Task: estimate the DFT-r2SCAN result for YNbIr2Sb2 in Pmn21, orthorhombic.
Answer: frequency of the strongest IR mode 183 cm^-1, intensity of the strongest IR band 254 km/mol, total intensity of the IR-active modes 1492 km/mol and highest polar LO phonon frequency 255 cm^-1

Q: What does r²SCAN+U+rVV10 and PBEsol+U give for Rb3Ti2Br9 in Cmc21?
A: The frequency of the strongest IR mode is 254 cm^-1, the intensity of the strongest IR band is 378 km/mol, the total intensity of the IR-active modes is 1987 km/mol and the highest polar LO phonon frequency is 304 cm^-1.

Q: What does DFT-r2SCAN give for SrHf(PO4)2 in C2/c, monoclinic?
A: The frequency of the strongest IR mode is 940 cm^-1, the intensity of the strongest IR band is 2666 km/mol, the total intensity of the IR-active modes is 10396 km/mol and the highest polar LO phonon frequency is 1205 cm^-1.

Task: estimate the r²SCAN+rVV10 and r²SCAN result for Ba(AsF6)2 in P1.
Answer: frequency of the strongest IR mode 673 cm^-1, intensity of the strongest IR band 325 km/mol, total intensity of the IR-active modes 2837 km/mol and highest polar LO phonon frequency 784 cm^-1

Q: What does DFT-r2SCAN give for BaAg2SiF8 in P2/m?
A: The frequency of the strongest IR mode is 718 cm^-1, the intensity of the strongest IR band is 754 km/mol, the total intensity of the IR-active modes is 3347 km/mol and the highest polar LO phonon frequency is 783 cm^-1.

Q: What does DFT-r2SCAN give for Ag5BiF8 in I-4, tetragonal?
A: The frequency of the strongest IR mode is 175 cm^-1, the intensity of the strongest IR band is 1212 km/mol, the total intensity of the IR-active modes is 3624 km/mol and the highest polar LO phonon frequency is 342 cm^-1.

Task: estimate the DFT-r2SCAN result for RhSi3P3 in P21, monoclinic.
Answer: frequency of the strongest IR mode 442 cm^-1, intensity of the strongest IR band 228 km/mol, total intensity of the IR-active modes 2261 km/mol and highest polar LO phonon frequency 523 cm^-1

Q: What does DFT-r2SCAN give for BaGeN2 in Cmce, orthorhombic?
A: The frequency of the strongest IR mode is 749 cm^-1, the intensity of the strongest IR band is 871 km/mol, the total intensity of the IR-active modes is 4012 km/mol and the highest polar LO phonon frequency is 880 cm^-1.

Task: estimate the r²SCAN and HSE06 result for cubanite (CuFe2S3) in Pnma.
Answer: frequency of the strongest IR mode 357 cm^-1, intensity of the strongest IR band 324 km/mol, total intensity of the IR-active modes 1513 km/mol and highest polar LO phonon frequency 407 cm^-1

Q: What does r²SCAN+U and HSE06 give for Mg2InWO6 in P1, triclinic?
A: The frequency of the strongest IR mode is 463 cm^-1, the intensity of the strongest IR band is 1172 km/mol, the total intensity of the IR-active modes is 8784 km/mol and the highest polar LO phonon frequency is 809 cm^-1.

Q: What does DFT-r2SCAN give for Mg2CdZnS4 in I-42m, tetragonal?
A: The frequency of the strongest IR mode is 346 cm^-1, the intensity of the strongest IR band is 798 km/mol, the total intensity of the IR-active modes is 2630 km/mol and the highest polar LO phonon frequency is 404 cm^-1.

Task: estimate the DFT-r2SCAN result for Bi3Al5O12 in Ia-3d, cubic.
Answer: frequency of the strongest IR mode 414 cm^-1, intensity of the strongest IR band 3733 km/mol, total intensity of the IR-active modes 18849 km/mol and highest polar LO phonon frequency 800 cm^-1